Calculated properties

Ba3AlTa2NbO12 (space group C2/m) by HSE -> crystal density 7.08 g/cc, formation energy ΔE$_{cp}$ relative to the most competing phases 94 meV atom⁻¹
NbO2Br (space group P4/n) by r²SCAN -> crystal density 3.97 g/cc, formation energy ΔE$_{cp}$ relative to the most competing phases 29 meV atom⁻¹, atomization energy per atom 5.68 eV/atom
niobium disulphide (space group P$\bar{6}$2c) by r2SCAN+rVV10 -> crystal density 4.24 g/cc, formation energy ΔE$_{cp}$ relative to the most competing phases 16 meV atom⁻¹, atomization energy per atom 5.52 eV/atom, density of states at the Fermi level 0.52 per eV per atom [measured: NbS2 (phase not stated): cohesive energy = 5.68 eV per atom; NbS2 (rhombohedral, R3m): density = 4.4 g/cm³ (298 K)]
CuNdO$_3$ (space group C2/m) by r²SCAN -> crystal density 6.33 g/cc, formation energy ΔE$_{cp}$ relative to the most competing phases -12 meV atom⁻¹